Compound & Space group & Method & Bulk modulus [GPa] \\
\hline
Mn2CdGe & #107 & PET-OMat-S (machine-learned potential) & 39 \\